Q: What does r2SCAN meta-GGA give for Mg2Ni in Fddd?
A: The real part of the dielectric function at 633 nm is -2.4 and the imaginary permittivity ε″ at 633 nm is 17.

Task: estimate the r2SCAN meta-GGA result for Sr2Cu12Zn5 in R-3m.
Answer: real part of the dielectric function at 633 nm -17 and imaginary permittivity ε″ at 633 nm 8.7

Task: estimate the r2SCAN meta-GGA result for Rh4Zn3Sn in P4/mmm.
Answer: real part of the dielectric function at 633 nm 1.2 and imaginary permittivity ε″ at 633 nm 18

Q: What does r2SCAN meta-GGA give for Pt3AgB in C2/m?
A: The real part of the dielectric function at 633 nm is -7.7 and the imaginary permittivity ε″ at 633 nm is 16.